Calculated properties

C₁₂H₁₃N₃O₃ (P-1, #2)
functional: r2SCAN+rVV10
average volume of carbon atoms by Bader partitioning: 9.7 Å3
average volume of hydrogen atoms by Bader partitioning: 4.5 Å3
average volume of oxygen atoms by Bader partitioning: 18.5 Å3
average volume of nitrogen atoms by Bader partitioning: 12.8 Å3

Ca₂PdSi (calcium palladium silicide) (R3m, #160)
functional: r2SCAN+rVV10
average volume of calcium atoms by Bader partitioning: 27.3 Å3
average volume of palladium atoms by Bader partitioning: 30.4 Å3
average volume of silicon atoms by Bader partitioning: 29.0 Å3

La₄SiAs₂S (P2/m, #10)
functional: r2SCAN+rVV10
average volume of lanthanum atoms by Bader partitioning: 23.2 Å3
average volume of silicon atoms by Bader partitioning: 35.7 Å3
average volume of arsenic atoms by Bader partitioning: 35.0 Å3
average volume of sulfur atoms by Bader partitioning: 30.9 Å3

V4W3Al (Pmmm)
functional: DFT (r2SCAN)
average volume of vanadium atoms by Bader partitioning: 10.8 Å3
average volume of tungsten atoms by Bader partitioning: 19.7 Å3
average volume of aluminum atoms by Bader partitioning: 12.8 Å3

Y₃PtGa₃Ge₂ (yttrium platinum gallium germanide) (P-62m, #189)
functional: DFT (r2SCAN)
average volume of yttrium atoms by Bader partitioning: 15.8 Å3
average volume of platinum atoms by Bader partitioning: 25.0 Å3
average volume of gallium atoms by Bader partitioning: 17.9 Å3
average volume of germanium atoms by Bader partitioning: 26.3 Å3

Zr3AgO (Cmcm)
functional: DFT (r2SCAN)
average volume of zirconium atoms by Bader partitioning: 17.1 Å3
average volume of silver atoms by Bader partitioning: 26.1 Å3
average volume of oxygen atoms by Bader partitioning: 10.6 Å3

Fr2RbScF6 (Fm-3m)
functional: DFT (r2SCAN)
average volume of francium atoms by Bader partitioning: 39.7 Å3
average volume of rubidium atoms by Bader partitioning: 23.8 Å3
average volume of scandium atoms by Bader partitioning: 8.0 Å3
average volume of fluorine atoms by Bader partitioning: 16.5 Å3

Rb2NpSnSe4 (P2/m)
functional: r2SCAN+rVV10
average volume of rubidium atoms by Bader partitioning: 28.8 Å3
average volume of neptunium atoms by Bader partitioning: 21.1 Å3
average volume of tin atoms by Bader partitioning: 24.1 Å3
average volume of selenium atoms by Bader partitioning: 37.2 Å3

Ta₂P (tantalum phosphide) (Pnnm, #58)
functional: DFT (r2SCAN)
average volume of tantalum atoms by Bader partitioning: 15.1 Å3
average volume of phosphorus atoms by Bader partitioning: 17.1 Å3

CaMgB14 (Imma)
functional: DFT (r2SCAN)
average volume of calcium atoms by Bader partitioning: 11.6 Å3
average volume of magnesium atoms by Bader partitioning: 4.4 Å3
average volume of boron atoms by Bader partitioning: 8.1 Å3

Li₂Co₁₂P₇ (lithium cobalt phosphide) (P-6, #174)
functional: DFT (r2SCAN)
average volume of lithium atoms by Bader partitioning: 3.3 Å3
average volume of cobalt atoms by Bader partitioning: 10.4 Å3
average volume of phosphorus atoms by Bader partitioning: 14.4 Å3

Zr₄ZnGeC₂ (P-6m2, #187)
functional: DFT (r2SCAN)
average volume of zirconium atoms by Bader partitioning: 14.0 Å3
average volume of zinc atoms by Bader partitioning: 24.8 Å3
average volume of germanium atoms by Bader partitioning: 24.5 Å3
average volume of carbon atoms by Bader partitioning: 14.7 Å3